Calculated properties

When cleavage through a sheet of Ge on Cu sites in the (100) plane of Cu (Fm-3m) (3.92 Ge per nm² or 1 per 4 primitive cells of the plane, neutral cell, cut between atomic planes 1.79 Å apart) is calculated with PBEsol on rescaled r²SCAN geometries (remark: the same calculation in r2SCAN missed its lab check), the segregation energy per Ge atom from the bulk to the relaxed fracture surface (negative for an embrittler) is -0.71 eV and the relaxed (W_sep − W_sep,pure)/W_sep,pure is -12.3 %.